According to DFT (PBE), the Fe4Ni (100) surface (space group C2/m) (11.6 Å film) has a magnetic moment of 2.28 μB/atom.

At the r2SCAN+D3(BJ) level, a sheet of BiSbSeTe2 (space group P2/m) (2 layers) shows an electron effective mass m* of 0.10 m0.

At the DFT (PBEsol) level, a (100)-oriented slab of RuO2 (about 11 Å thick, with S for the outermost O) shows a DOS near EF (about ±0.2 eV) of 0.542 states/eV per atom.

At the DFT (PBEsol) level, Al substituting for Sn in SnGe (space group F-43m) (1 in 16) shows an a of 6.093 Å, an avg. dopant–NN distance (4 neighbors) of 2.499 Å and a ΔV_atom/V_atom of -1.363 %.

According to PET-MAD-S 1.6 (machine-learned potential), spinel CdAl2S4 (space group Fd-3m) has a ΔHf of -1.17 eV per atom.

According to PET-OMat-S (machine-learned potential), Ni3FePd5Co3 (space group P31m) has a Voigt–Reuss–Hill shear modulus of 66.20 GPa, a VRH-averaged elastic modulus E of 173.3 GPa, a largest normal-mode wavenumber at the simulation cell's Brillouin-zone center of 251.9 1/cm and an alloy formation enthalpy from the P-6m2 parent compounds NiFe2Co and NiPd2Co of -26.04 meV atom⁻¹.

According to PET-MAD-S 1.6 (machine-learned potential), HfZr3C2N2 (space group Cmmm) has a bulk modulus K of 206 GPa.

According to DFT (PBEsol), ScPb2NbO6 (space group Amm2) (remark: doubtful) has an electron effective mass m* of 1.02 m0.

According to DFT (r2SCAN), the (001) surface of CrSb2 (space group Pnnm) (7.8 Å film) (remark: not the ground state) has a WF of 4.44 eV.

According to DFT (PBE), CsAlO2 (space group Fd-3m) has a ΔHf of -2.52 eV per atom.

According to DFT (PBEsol), the TiIrSi2 (010) surface (space group P21/m) (6.0 Å film) has a surface energy σ of 1.66 J m⁻².

At the DFT (PBE) level, CaGa2GeTe (space group P63mc) shows a DOS near EF (about ±0.4 eV) of 0.097 states/eV per atom.

At the DFT (r2SCAN) level, the hexagonal NbSi2 (0001) surface (8.8 Å film) shows a DOS near EF (about ±0.2 eV) of 0.737 states/eV per atom.

According to PBE+D3(BJ), TaSn3Se8 (space group P2/m) has an a of 5.989 Å, a lattice parameter b of 3.721 Å and a length of lattice vector c of 13.49 Å.

At the DFT (PBEsol) level, a (111)-oriented slab of ScIr3 (about 9 Å thick, with Li for the outermost Sc) shows a DOS near EF (about ±0.2 eV) of 0.998 states/eV per atom.

At the DFT (PBEsol) level, V2MnFe (space group P4/mmm) shows an average volume per atom of 11.4 Å3/atom.

According to DFT (PBE), Pt at the Ru position in B2 RuAl (space group Pm-3m) (1 in 16) has a substitutional energy of -1.35 eV.

At the DFT (PBEsol) level, a neutral Ni vacancy defect (site 2 of 3) in CoNi3Si4 (space group Pm) (32-atom cell) shows a DOS near EF (about ±0.4 eV) of 0.296 states/eV per atom.

At the RPBE level, AgNiIn (space group I4mm) shows a DOS near EF (about ±0.2 eV) of 0.537 states/eV per atom and an avg. Fermi velocity vF of 6.241 10⁵ m/s.

At the r2SCAN+rVV10 level, a sheet of BN (space group P-6m2) (3 layers) shows an ionization potential (IP) of 6.02 eV.

At the vdW-DF-cx level, the Li2NbBiO6 (11-20) surface (space group R-3) (5.2 Å film) (remark: doubtful: it includes the strain energy of another functional's geometry) shows a surface energy σ of 1.02 J m⁻².

According to MACE-MPA-0 (machine-learned potential), ScTaO4 (space group I41md) has an elastic stiffness c44 of 89.75 GPa, a largest normal-mode wavenumber at the simulation cell's Brillouin-zone center of 800.8 1/cm, a Poisson's ratio from the Hill-averaged bulk and shear moduli of 0.303, a polycrystalline longitudinal elastic wave velocity vl of 6.848 km s⁻¹, a vt (polycrystal) of 3.643 km s⁻¹ and a Debye temperature ΘD from the average sound velocity of 526.2 K.

At the DFT (PBEsol) level, Pt2SeTe3 (space group Cm) shows a DOS near EF (about ±0.2 eV) of 0.388 states/eV per atom.

According to hybrid DFT (HSE06), the NaBiS2 (11-20) surface (space group R-3m) (16.1 Å film) has an ionization potential (IP) of 5.27 eV.